Simulation summary

| crystal | space group | method | result |
|---|---|---|---|
| Ba<sub>2</sub>SnNbO<sub>6</sub> | #225 | PBEsol | density of states within about 0.2 eV of the Fermi energy 0.184 states/eV per atom; G<sub>Hill</sub> 64.42 GPa; E<sub>VRH</sub> 167.3 GPa; stiffness matrix element C11 252.3 GPa; stiffness matrix element C12 81.08 GPa; stiffness matrix element C44 53.19 GPa |
| Nb<sub>4</sub>SiGeC<sub>2</sub> | #187 | LDA | density of states within about 0.2 eV of the Fermi energy 0.371 states/eV per atom |